{"compound": "PdY₂Si", "space_group": "Amm2", "method": "r²SCAN", "Pd–Si nearest-neighbor distance [Å]": 2.67, "Y–Si nearest-neighbor distance [Å]": 2.97, "Y–Pd nearest-neighbor distance [Å]": 2.98}
{"compound": "Al₂MnTl₃Te₆", "space_group": "C2/m", "method": "r2SCAN+rVV10", "Al–Te nearest-neighbor distance [Å]": 2.81, "Mn–Te nearest-neighbor distance [Å]": 2.85, "Tl–Te nearest-neighbor distance [Å]": 3.33}
{"compound": "FrRuS₂O₈", "space_group": "C2/m", "method": "r²SCAN", "S–O nearest-neighbor distance [Å]": 1.45, "Ru–O nearest-neighbor distance [Å]": 2.03, "Fr–O nearest-neighbor distance [Å]": 3.21}
{"compound": "Ga₇Au₂Y₃", "space_group": "Cmmm", "method": "r²SCAN", "minimum Ga–Ga interatomic distance [Å]": 2.44, "Au–Ga nearest-neighbor distance [Å]": 2.48, "Y–Ga nearest-neighbor distance [Å]": 2.97}
{"compound": "Y2Cr2Co15", "space_group": "R-3m", "method": "r²SCAN", "minimum Cr–Cr interatomic distance [Å]": 1.91, "minimum Co–Co interatomic distance [Å]": 2.39, "Y–Co nearest-neighbor distance [Å]": 2.91}
{"compound": "Gd3Mg3CuGa2", "space_group": "P-62m", "method": "r²SCAN", "Mg–Cu nearest-neighbor distance [Å]": 2.80, "Mg–Ga nearest-neighbor distance [Å]": 2.84, "Gd–Cu nearest-neighbor distance [Å]": 3.03}
{"compound": "Ni₂GdCeAs₂", "space_group": "P3̄m1", "method": "r²SCAN", "Ni–As nearest-neighbor distance [Å]": 2.35, "Gd–As nearest-neighbor distance [Å]": 3.03, "Ce–Ni nearest-neighbor distance [Å]": 3.06}
{"compound": "Y₂LiNaF₈", "space_group": "Cmcm", "method": "r²SCAN", "Li–F nearest-neighbor distance [Å]": 1.90, "Y–F nearest-neighbor distance [Å]": 2.19, "Na–F nearest-neighbor distance [Å]": 2.22}
{"compound": "CoK₂Br₆", "space_group": "R3̄m", "method": "r2SCAN+U+rVV10", "Co–Br nearest-neighbor distance [Å]": 2.46, "K–Br nearest-neighbor distance [Å]": 3.55}
{"compound": "MgHfPdPt", "space_group": "F-43m", "method": "r²SCAN", "Hf–Pd nearest-neighbor distance [Å]": 2.80, "Mg–Pd nearest-neighbor distance [Å]": 2.80, "Mg–Pt nearest-neighbor distance [Å]": 2.80}
{"compound": "Rh₅BaP₃", "space_group": "Cmcm", "method": "r²SCAN", "Rh–P nearest-neighbor distance [Å]": 2.24, "Ba–P nearest-neighbor distance [Å]": 3.28}
{"compound": "C10H8O4", "space_group": "C2/c", "method": "r2SCAN+rVV10", "H–O nearest-neighbor distance [Å]": 1.01, "C–H nearest-neighbor distance [Å]": 1.08, "C–O nearest-neighbor distance [Å]": 1.24, "minimum C–C interatomic distance [Å]": 1.45}
{"compound": "Ga₂RaBr₆", "space_group": "R3", "method": "r2SCAN+rVV10", "Ga–Br nearest-neighbor distance [Å]": 2.39, "Ra–Br nearest-neighbor distance [Å]": 3.34}
{"compound": "Zn₂Cu₂Sr₃Sb₄", "space_group": "P3̄m1", "method": "r2SCAN+rVV10", "Cu–Sb nearest-neighbor distance [Å]": 2.60, "Zn–Sb nearest-neighbor distance [Å]": 2.69, "Sr–Sb nearest-neighbor distance [Å]": 3.32}
{"compound": "AmCs₂Cl₆", "space_group": "I4/mmm", "method": "r2SCAN+rVV10", "Am–Cl nearest-neighbor distance [Å]": 2.57, "Cs–Cl nearest-neighbor distance [Å]": 3.68}
{"compound": "HfNiAsO₆", "space_group": "P4₂nm", "method": "r2SCAN+U", "As–O nearest-neighbor distance [Å]": 1.80, "Ni–O nearest-neighbor distance [Å]": 1.93, "Hf–O nearest-neighbor distance [Å]": 2.02}
{"compound": "copper phosphate", "space_group": "R3", "method": "r²SCAN", "P–O nearest-neighbor distance [Å]": 1.47, "Cu–O nearest-neighbor distance [Å]": 1.90}
{"compound": "C₈H₁₂N₂NiO₄S₂", "space_group": "P2₁", "method": "r2SCAN+rVV10", "N–H nearest-neighbor distance [Å]": 1.02, "H–C nearest-neighbor distance [Å]": 1.09, "C–O nearest-neighbor distance [Å]": 1.25, "C–S nearest-neighbor distance [Å]": 1.81, "Ni–O nearest-neighbor distance [Å]": 2.04}
{"compound": "ZnIrB", "space_group": "P2₁/m", "method": "r²SCAN", "minimum B–B interatomic distance [Å]": 1.92, "Ir–B nearest-neighbor distance [Å]": 2.16, "Zn–B nearest-neighbor distance [Å]": 2.32}
{"compound": "GaPd₄Y₂Ge₃", "space_group": "P4̄m2", "method": "r²SCAN", "Pd–Ge nearest-neighbor distance [Å]": 2.42, "Pd–Ga nearest-neighbor distance [Å]": 2.51, "Y–Ge nearest-neighbor distance [Å]": 3.19}
{"compound": "NbNiO₄", "space_group": "P2/c", "method": "r2SCAN+U", "Ni–O nearest-neighbor distance [Å]": 1.88, "Nb–O nearest-neighbor distance [Å]": 1.90}
{"compound": "Pt₄PdFe", "space_group": "P4/mmm", "method": "r²SCAN", "Fe–Pt nearest-neighbor distance [Å]": 2.66, "minimum Pd–Pd interatomic distance [Å]": 2.74, "minimum Pt–Pt interatomic distance [Å]": 2.74}
{"compound": "SnPaMn₄S₈", "space_group": "R3m", "method": "r²SCAN", "Mn–S nearest-neighbor distance [Å]": 2.36, "Sn–S nearest-neighbor distance [Å]": 2.50, "Pa–S nearest-neighbor distance [Å]": 2.63}
{"compound": "Sn₂AlSc₂", "space_group": "Immm", "method": "r²SCAN", "Al–Sn nearest-neighbor distance [Å]": 2.76, "Sc–Sn nearest-neighbor distance [Å]": 3.01}